1. SiO2/Si(001) (model 2), Si dangling bond (backed by three Si, a centre of the Pb family) near the interface, 1.2 Å into the Si from interface 2, total charge 0, reaction: Si• + H2 → Si-H + H: r2SCAN + harmonic transition-state theory (remark: one path at one site in one model; the released atom ends up bonded, not free; only H's modes are counted; no tunnelling; the same calculation in HSE06 missed its lab check) forward H/D kinetic isotope effect at 125 °C 3.6, forward H/D kinetic isotope effect at 400 °C 2.6, deuterium kinetic isotope effect (k_H/k_D) for the backward reaction at 125 °C 2.4, deuterium kinetic isotope effect (k_H/k_D) for the backward reaction at 400 °C 1.8
2. a Si dangling bond (backed by two C and one N) near the interface of nitrided SiO2 on 4H-SiC(11-20), 0.6 Å into the 4H-SiC from interface 1, total charge 0, reaction: Si-H + HCl → Si-Cl + H2: r2SCAN + harmonic transition-state theory (remark: one path at one site in one model; only H's modes are counted; no tunnelling; not checked against measurements) forward H/D kinetic isotope effect at 125 °C 2.7, forward H/D kinetic isotope effect at 400 °C 2.0, deuterium kinetic isotope effect (k_H/k_D) for the backward reaction at 125 °C 2.6, deuterium kinetic isotope effect (k_H/k_D) for the backward reaction at 400 °C 2.2
3. vacant N site near the interface of Si3N4 on both polar faces of Al0.25Ga0.75N, 1.4 Å into the Al0.25Ga0.75N from interface 1, the metal face, (0001), of Al0.25Ga0.75N against Si3N4, total charge +2, reaction: H in the N vacancy → the vacancy + H on a nearby anion: r2SCAN + harmonic transition-state theory (remark: one path at one site in one model; only H's modes are counted; no tunnelling; not checked against measurements) forward H/D kinetic isotope effect at 125 °C 1.2, forward H/D kinetic isotope effect at 400 °C 1.3
4. regular Si-O bond near the interface of HfO2/SiO2 on Si0.75Ge0.25(001) strained to Si, 0.5 Å into the amorphous SiO2 from interface 1, the upper (001) face of Si0.75Ge0.25 against SiO2, total charge 0, reaction: Si-O + NH3 → Si-NH2 + H-O: r2SCAN + harmonic transition-state theory (remark: one path at one site in one model; only H's modes are counted; no tunnelling; not checked against measurements) forward H/D kinetic isotope effect at 125 °C 3.5, forward H/D kinetic isotope effect at 400 °C 2.3
5. ordinary oxygen site in the vicinity of the interface of amorphous SiO2 on amorphous InGaZnO4, model #2, 2.1 Å into the amorphous InGaZnO4 from interface 2, total charge +1, reaction: O-H → H on another O, sought towards the channel's middle: r2SCAN + harmonic transition-state theory (remark: one path at one site in one model; an end point may not be fully relaxed; the reactants have a lower arrangement; only H's modes are counted; no tunnelling; not checked against measurements) forward H/D kinetic isotope effect at 125 °C 3.7, forward H/D kinetic isotope effect at 400 °C 2.4
6. a Si dangling bond (backed by two Si and one O) near the interface of HfO2/SiO2 on Si(001) (model 2), 0.5 Å into the Si from interface 1, the upper (001) face of Si against SiO2, total charge 0, reaction: Si• + H2 → Si-H + H: r2SCAN + harmonic transition-state theory (remark: one path at one site in one model; the released atom ends up bonded, not free; only H's modes are counted; no tunnelling; the same calculation in HSE06 missed its lab check) forward H/D kinetic isotope effect at 125 °C 4.5, forward H/D kinetic isotope effect at 400 °C 2.9, deuterium kinetic isotope effect (k_H/k_D) for the backward reaction at 125 °C 4.7, deuterium kinetic isotope effect (k_H/k_D) for the backward reaction at 400 °C 2.5
7. O vacancy near the interface of a-Al2O3 on ML WSe2, 1.7 Å into the amorphous Al2O3 from interface 1, total charge +1, reaction: H in the O vacancy → the vacancy + H on a nearby anion: r2SCAN+rVV10 + harmonic transition-state theory (remark: one path at one site in one model; may include a change elsewhere in the stack; only H's modes are counted; no tunnelling; not checked against measurements) forward H/D kinetic isotope effect at 125 °C 2.3, forward H/D kinetic isotope effect at 400 °C 1.7, deuterium kinetic isotope effect (k_H/k_D) for the backward reaction at 125 °C 4.4, deuterium kinetic isotope effect (k_H/k_D) for the backward reaction at 400 °C 2.4
8. SiO2 on Si0.75Ge0.25(001) strained to Si, Si dangling bond (backed by two Si and one Ge, a model of the Pb1 centre) near the interface, 1.0 Å into the Si0.75Ge0.25 from interface 1, total charge -1, reaction: Si-H + H in a bond of the channel → bare Si + H2: r2SCAN + harmonic transition-state theory (remark: one path at one site in one model; the bonds that change differ from those named; the reactants have a lower arrangement; only H's modes are counted; no tunnelling; the same calculation in HSE06 missed its lab check) forward H/D kinetic isotope effect at 125 °C 3.5, forward H/D kinetic isotope effect at 400 °C 2.2